Calculated properties

Calculations on the gas-phase dissociative ionization e⁻ + Pt(CO)3(py) → Pt(CO)2(py) + CO⁺ + 2 e⁻ (py: pyridine) with PBE0-D3(BJ)//ωB97X-D3(BJ) (remark: not checked against measurements) yield a thermochemical threshold energy at 0 K of 14.78 eV.
With ωB97M-V//ωB97X-D3(BJ), we obtain for the gas-phase dissociative electron attachment e⁻ + MoO2H(iPr-amd) → MoO2(iPr-amd) + H⁻ (iPr-amd: N,N'-diisopropylacetamidinato) (remark: not checked against measurements) a thermochemical threshold energy at 0 K of 1.62 eV.
With PBE0-D3(BJ)//ωB97X-D3(BJ), we obtain for the gas-phase ion-pair formation e⁻ + PtCp2 → PtCp⁺ + Cp⁻ + e⁻ (remark: not checked against measurements; a ground state's spin is unsure) a thermochemical threshold energy at 0 K of 8.77 eV.
With B2GP-PLYP-D3(BJ)//ωB97X-D3(BJ), we obtain for the gas-phase dissociative ionization e⁻ + V(NMe2)4 → V(NMe2)3 + NMe2⁺ (rearranged) + 2 e⁻ (remark: not checked against measurements) a thermochemical threshold energy at 0 K of 9.08 eV.
With PBE0-D3(BJ)//ωB97X-D3(BJ), we obtain for the gas-phase dissociative electron attachment e⁻ + La(NH2)(NMe2)2 → La(NMe2)2⁻ + NH2 (remark: not checked against measurements) a thermochemical threshold energy at 0 K of 3.33 eV.
With CCSD(T)//ωB97X-D3(BJ), we obtain for the gas-phase dissociative electron attachment e⁻ + SiEt(OMe)3 → Si(OMe)3 + C2H5⁻ (remark: not checked against measurements) a thermochemical threshold energy at 0 K of 4.22 eV.
With PBE0-D3(BJ)//ωB97X-D3(BJ), we obtain for O atom loss from gaseous MoO2Cl2(thf) upon electron attachment to leave MoOCl2(thf)⁻ as weakly associated fragments (thf: tetrahydrofuran) (remark: not checked against measurements) a thermochemical threshold energy at 0 K of 4.10 eV.
Calculations on the gas-phase dissociative electron attachment e⁻ + Nb(iPr)F4 → Nb(iPr)F3⁻ (rearranged) + F with ωB97M-V//ωB97X-D3(BJ) (remark: not checked against measurements; a ground state's spin is unsure) yield a thermochemical threshold energy at 0 K of 4.31 eV.